Simulation summary

crystal & symmetry & case & method & remark & result \\
\hline
trigonal Hg1 Pb1 S1 & #156 & - & DFT (PBEsol) & - & volume 27 Å³/atom \\
monoclinic Al1 As2 Ga2 P1 & #8 & - & PET-OMat-S (machine-learned potential) & - & shear modulus (Hill average) 41.45 GPa; Young's modulus (Hill average) 102.9 GPa; Poisson's ratio (Hill average) 0.242; Vickers hardness (empirical estimate) 6.258 GPa; longitudinal speed of sound in a polycrystal 5.363 km/s; transverse speed of sound in a polycrystal 3.129 km/s \\
tetragonal silver tungsten sulfide (Ag2WS4) & #121 & - & SG4 & - & calculated band gap 1.3 eV \\
monoclinic Hf1 Ni6 Sc3 Zr2 & #12 & - & r2SCAN+rVV10 & - & density of states within about 0.4 eV of the Fermi level 0.777 states/eV per atom \\
rhombohedral Li1 Rb1 Sb1 Tl1 & #160 & - & r2SCAN meta-GGA & - & lattice constant a 4.771 Å; lattice constant c 20.83 Å; density 5.077 g/cm³; mean distance to the nearest neighbour 3.120 Å \\
tetragonal Au1 Ca1 Sb1 Sr1 & #119 & - & WC & - & highest zone-centre vibration of the computed cell 189.9 cm⁻¹ \\
monoclinic I2 Mo1 O2 & #15 & at 6 GPa & r2SCAN+rVV10 & - & density of states within about 0.2 eV of the Fermi level 0.121 states/eV per atom \\
orthorhombic Au1 Cu4 In2 Sn1 & #25 & - & optB86b-vdW & doubtful: it includes the strain energy of another functional's geometry & formation energy 0.1 eV/atom \\
Ca2SnTe3 & Immm & - & PET-OMAD-S (machine-learned potential) & - & formation energy -1.2 eV/atom \\
cubic Se8 Si1 V4 & #216 & - & DFT (PBEsol) & - & volume 19 Å³/atom \\
monoclinic S5 Se1 W2 Zr1 & #8 & - & r2SCAN+rVV10 & - & volume 20 Å³/atom \\
orthorhombic Bi1 Sb1 Ti2 Zr2 & #63 & - & r2SCAN+SOC & - & volume 22 Å³/atom \\